Computed values

We ran r2SCAN+rVV10 on the cesium neodymium sulfide CsNdS2 (P6_3/mmc, hexagonal) and found that its formation energy per atom is -2.14 eV per atom.
When the potassium vanadium oxide KV3O8 (P2_1/m, monoclinic) is calculated with DFT (r2SCAN), the formation energy per atom is -2.52 eV per atom.
We ran DFT (r2SCAN) on Ni2FeSbO6 (R3, rhombohedral) and found that its formation energy per atom is -1.44 eV per atom.
We ran DFT (r2SCAN) on PrSi2 (I41/amd) and found that its formation energy per atom is -0.64 eV per atom. As measured, PrSi2 (phase not stated) has a formation enthalpy of -184.5 kJ/mol.
When the Cd-Sn-Bi compound CdSnBi2 (I-42d, tetragonal) is calculated with r2SCAN+rVV10, the formation energy per atom is 0.08 eV per atom.
We ran hybrid DFT (HSE06) on ramsdellite TiO2 (Pnma) and found that its formation energy per atom is -3.15 eV per atom. When TiO2 (rutile, P42/mnm) is measured, the formation enthalpy is -226 kcal/mol (298 K).
When the lanthanum osmium arsenide LaOs2As2 (P4/nmm, tetragonal) (no spin) is calculated with r2SCAN+rVV10, the formation energy per atom is -0.51 eV per atom.
When the Ho-Zr-Ir compound HoZr3Ir2 (Fd-3m, cubic) is calculated with DFT (r2SCAN), the formation energy per atom is -0.65 eV per atom.
We ran DFT (r2SCAN) on the titanium tantalum carbide Ti2TaC2 (C2/c, monoclinic) and found that its formation energy per atom is -0.81 eV per atom.
When CaMgGeO4 (Pnma) is calculated with r2SCAN+rVV10, the formation energy per atom is -2.73 eV per atom.
When the scandium silver nitride Sc3AgN (Imma, orthorhombic) is calculated with DFT (r2SCAN), the formation energy per atom is -1.02 eV per atom.
When Ti4ON3 (Pm-3m, cubic) is calculated with DFT (r2SCAN), the formation energy per atom is -2.10 eV per atom.
We ran DFT (r2SCAN) on the Fe-Co-Ni compound Fe2Co5Ni5 (P4/mmm, tetragonal) and found that its formation energy per atom is -0.07 eV per atom.
We ran DFT-PBEsol on the chromium cobalt boride Cr9CoB6 (I4/m, tetragonal) and found that its formation energy per atom is -0.46 eV per atom.
We ran DFT (r2SCAN) on SiTe (R3m, rhombohedral) and found that its formation energy per atom is 0.26 eV per atom.
We ran DFT (r2SCAN) on MgPdZn2 (Fm-3m) and found that its formation energy per atom is -0.37 eV per atom.
When TlCu4S3 (P4/mmm) is calculated with DFT-PBEsol, the formation energy per atom is -0.23 eV per atom.
When Hf8C3N2 (C2/m, monoclinic) is calculated with DFT (r2SCAN), the formation energy per atom is -1.16 eV per atom.
We ran r2SCAN+rVV10 on the bismuth selenide Bi8Se7 (P-3m1, trigonal) and found that its formation energy per atom is -0.34 eV per atom.
When the yttrium indium selenide Y2InSe (P6_3/mmc, hexagonal) is calculated with r2SCAN+rVV10, the formation energy per atom is -1.28 eV per atom.
When the bismuth telluride Bi8Te3 (R-3m, rhombohedral) is calculated with r2SCAN+rVV10, the formation energy per atom is -0.12 eV per atom.
We ran DFT (r2SCAN) on InV2O6 (C2/m) and found that its formation energy per atom is -2.36 eV per atom.
When tetragonal TlInSe2 (I4/mcm, tetragonal) is calculated with r2SCAN+rVV10, the formation energy per atom is -0.67 eV per atom.
We ran DFT (r2SCAN) on V2Te2O9 (Fdd2, orthorhombic) and found that its formation energy per atom is -1.84 eV per atom.